SnZrSe2Te2, 2D sheet, strained -1.2% along both in-plane axes by PBE → energy relative to the unstrained cell 2.521 meV/atom, mean in-plane stress, positive in tension -0.768 N/m